Calculated properties

Al5InPt (P4/mmm) by LDA → volume 18 Å³/atom
Mg2Zn3STe4 (R3m), +1.5% biaxial strain in the (11-20) plane, other dimensions held by CAM-B3LYP → computed band gap 4.4 eV
As2BaHfO8 (C2/m) by r2SCAN (remark: doubtful) → hole mass (harmonic mean over directions) 3.653 m_e
BaSiClF5 (I4mm) by r2SCAN (remark: doubtful: two programs disagree under PBEsol) → mean distance from Cl to its nearest neighbour 2.293 Å
CoMo2Ti3 (P4/mmm) by r2SCAN → lattice constant a 3.096 Å, lattice constant c 9.341 Å, density 7.317 g/cm³, mean distance to the nearest neighbour 2.675 Å
AlIn2N4Sc (R3m) by GW (G0W0@PBEsol) → computed band gap 2.5 eV
LiNa2PSe4 (I-4) by PBEsol → mean electron mass 0.86 m_e
CuInO3SeSr2 (P4/nmm) by HISS+SOC → lowest optical phonon at the zone centre (negative if imaginary) -54.68 cm⁻¹
CSi5 (P3m1), +1.6% biaxial strain in the (0001) plane by r2SCAN → lowest optical phonon at the zone centre (negative if imaginary) 109.9 cm⁻¹
Ga3Ir3Li2MgNi3 (Imm2) by AM05 (remark: doubtful: it includes the strain energy of another functional's geometry) → energy of mixing from MgIrNiGa and LiIrNiGa in the F-43m structure -6.400 meV/atom
antiperovskite AlCTi3, -1.2% biaxial strain in the (001) plane by PBEsol (remark: without LO-TO splitting) → top optical phonon 746 cm-1
Y2PdRh (P4/mmm) by revTPSS → volume 20 Å³/atom